Relaxed structures from a DFT study of the reaction Ru(hfac)2(CO)2* → Ru(hfac)2(CO)* + CO* on Ru(0001) precovered with 12.6 Si per nm²

They can include metastable forms and reference structures, such as a clean host or a free molecule. Learned potentials proposed many of the starting structures, and made any amorphous part.

A slab (Ru100Si20), relaxed in rev-vdW-DF2 with the first 50 atoms held:
120
Lattice="13.5531 0 0 -6.7765 11.7373 0 0 0 30" pbc="T T F"
Ru 0 1.565 6
Ru 2.711 1.565 6
Ru 5.421 1.565 6
Ru 8.132 1.565 6
Ru 10.842 1.565 6
Ru -1.355 3.912 6
Ru 1.355 3.912 6
Ru 4.066 3.912 6
Ru 6.777 3.912 6
Ru 9.487 3.912 6
Ru -2.711 6.26 6
Ru 0 6.26 6
Ru 2.711 6.26 6
Ru 5.421 6.26 6
Ru 8.132 6.26 6
Ru -4.066 8.607 6
Ru -1.355 8.607 6
Ru 1.355 8.607 6
Ru 4.066 8.607 6
Ru 6.776 8.607 6
Ru -5.421 10.955 6
Ru -2.711 10.955 6
Ru 0 10.955 6
Ru 2.711 10.955 6
Ru 5.421 10.955 6
Ru 1.355 0.782 8.138
Ru 4.066 0.782 8.138
Ru 6.777 0.782 8.138
Ru 9.487 0.782 8.138
Ru 12.198 0.782 8.138
Ru 0 3.13 8.138
Ru 2.711 3.13 8.138
Ru 5.421 3.13 8.138
Ru 8.132 3.13 8.138
Ru 10.843 3.13 8.138
Ru -1.355 5.477 8.138
Ru 1.355 5.477 8.138
Ru 4.066 5.477 8.138
Ru 6.777 5.477 8.138
Ru 9.487 5.477 8.138
Ru -2.711 7.825 8.138
Ru 0 7.825 8.138
Ru 2.711 7.825 8.138
Ru 5.421 7.825 8.138
Ru 8.132 7.825 8.138
Ru -4.066 10.172 8.138
Ru -1.355 10.172 8.138
Ru 1.355 10.172 8.138
Ru 4.066 10.172 8.138
Ru 6.777 10.172 8.138
Ru 0.013 1.561 10.231
Ru 5.428 1.587 10.225
Ru 8.129 1.572 10.243
Ru 10.84 1.567 10.231
Ru -1.356 3.919 10.239
Ru 4.086 3.884 10.243
Ru 6.759 3.89 10.248
Ru 9.476 3.912 10.242
Ru 5.428 6.248 10.243
Ru 2.701 6.254 10.228
Ru 8.135 6.25 10.234
Ru -4.059 8.616 10.224
Ru 1.35 8.618 10.241
Ru 4.078 8.617 10.239
Ru 6.772 8.605 10.244
Ru -2.689 10.92 10.248
Ru -0.034 10.929 10.231
Ru 2.712 10.95 10.234
Ru 2.712 1.573 10.252
Ru 1.365 3.937 10.264
Ru -2.717 6.266 10.266
Ru 0.025 6.272 10.285
Ru -1.352 8.634 10.28
Ru -5.412 10.952 10.255
Ru 5.416 10.95 10.257
Ru 4.073 0.803 12.306
Ru 6.775 0.78 12.313
Ru 4.104 5.441 12.325
Ru 8.127 7.812 12.345
Ru 1.341 0.79 12.389
Ru 9.54 0.79 12.359
Ru 12.216 0.795 12.36
Ru 0.028 3.143 12.352
Ru 2.719 3.096 12.383
Ru 8.134 3.07 12.387
Ru 10.813 3.138 12.364
Ru -1.347 5.45 12.364
Ru 6.759 5.453 12.359
Ru 9.498 5.471 12.421
Ru -2.769 7.802 12.389
Ru 2.75 7.831 12.368
Ru 5.421 7.809 12.373
Ru -4.088 10.146 12.38
Ru 1.349 10.209 12.353
Ru 6.777 10.167 12.384
Ru 0.045 7.832 12.461
Ru 4.053 10.215 12.455
Ru 1.361 5.523 12.571
Ru 5.437 3.1 12.924
Ru -1.399 10.168 12.867
Si 10.918 0.08 14.35
Si 3.136 6.314 14.342
Si -3.012 11.248 14.336
Si 0.258 11.186 14.348
Si 3.784 2.046 14.385
Si 7.084 2.01 14.392
Si 9.584 2.305 14.362
Si 1.32 2.579 14.408
Si -2.513 4.44 14.411
Si -0.103 4.574 14.427
Si 5.427 5.039 14.383
Si 7.752 6.364 14.373
Si -1.448 8.221 14.369
Si 4.189 8.647 14.382
Si 6.753 8.567 14.368
Si 1.761 9.033 14.385
Si -0.105 0.67 14.485
Si -3.428 6.643 14.53
Si -5.416 10.555 14.456
Si 0.671 6.85 14.696
